{"formula": "Hf2TiSiO8", "sg": "P2/m", "xc": "optB88-vdW", "hole mass (harmonic mean over directions) [m_e]": 1.858}
{"formula": "LiSnNO", "sg": "Pmmn, no. 59", "xc": "LDA", "electron effective mass [electron masses]": 0.25}
{"formula": "Cu2C3S3", "sg": "P-1, no. 2", "case": "under 6 GPa pressure", "xc": "SOGGA", "density of states within about 0.4 eV of the Fermi level [states/eV per atom]": 0.225}
{"formula": "Zn4MnSe4Te", "sg": "I-4", "xc": "LDA", "magnetic moment [μB per atom]": 0.50}
{"formula": "Cs2Na2HfS4", "sg": "C222", "xc": "LDA", "hole mass (harmonic mean over directions) [m_e]": 1.855}
{"formula": "C2H12Ga2N2", "sg": "P21/c, no. 14", "case": "under 0.5 GPa pressure", "xc": "r2SCAN+D3(BJ)", "electron effective mass [electron masses]": 1.11}
{"formula": "YFe2CoC", "sg": "P4/mmm, no. 123", "xc": "r2SCAN", "volume [Å³ per atom]": 13.1}
{"formula": "Fe3PbTe2", "sg": "P63/mmc, no. 194", "case": "fixed Fe3GeTe2 cell", "xc": "r2SCAN+rVV10", "remark": "doubtful: a control may not isolate what it is meant to, or may not be quite as described", "shear modulus (Hill average) [GPa]": 19.65, "Young's modulus (Hill average) [GPa]": 54.45, "elastic constant C44 [GPa]": 6.86}